Simulation summary

1. AlB3As4 (P-43m): rSCAN theoretical band gap 1.0 eV
2. VPtSi (F-43m): r²SCAN density of states within about 0.2 eV of the Fermi level 0.616 states/eV per atom, mean Fermi velocity 1.849 10⁵ m/s, spin polarisation near the Fermi level 100 %, largest spin moment on one atom 1.107 μB
3. La2Si2O7 (P21/m): r²SCAN+D3(BJ) mean electron mass 0.86 electron masses
4. Ag2CuAl (P3m1), -0.8% uniaxial deformation along [11-20]: PBE+D3 (remark: doubtful) mean Fermi velocity 9.440 10⁵ m/s
5. ZrMoN2 (P-3m1): WC density of states within about 0.2 eV of the Fermi level 0.309 states/eV per atom
6. In3GaSe4 (Pm), -3.6% uniaxial strain along [100]: PBE+D3(BJ) hole mass (harmonic mean over directions) 0.165 m_e, energy relative to the unstrained cell 6.992 meV/atom, uniaxial stress, positive in tension -2.170 GPa
7. V2O5, sheet, ε = +3% along the shortest lattice translation, zero transverse strain: r²SCAN ionization potential 9.1 eV
8. WMnB8 (P2/m): PET-OMat-S (machine-learned potential) energy of formation -0.2 eV per atom
9. SbB5N6 (Cm): rev-vdW-DF2 energy of formation -1.0 eV per atom
10. Sn2GeSiN4 (Cm): HSE06@PBE theoretical band gap 1.2 eV
11. ordered Al0.5Ga0.5N (P3m1), -1.5% uniaxial deformation along [1-100]: TASK mean electron mass 0.25 electron masses
12. ordered WS0.5Se0.5Te (P3m1), under 0.5 GPa pressure: GW (G0W0@PBE) theoretical band gap 1.0 eV
13. HfZr4NbN6 (Cm): r²SCAN volume 12 Å³ per atom
14. NbW2Mo (Pmmm): PET-OMat-S (machine-learned potential) (remark: without LO-TO splitting) top optical phonon 269 cm⁻¹
15. VOCl (Pmmn): r²SCAN+D3(BJ) longest distance from V to its first shell of neighbours 2.368 Å
16. Na2ZnHfO4 (C2/m), shear strain of +2.4% between the [010] and [100] directions: GGA-PBEsol mean distance to the nearest neighbour 2.166 Å, shortest distance from Zn to its first shell of neighbours 2.104 Å, longest distance from Zn to its first shell of neighbours 2.276 Å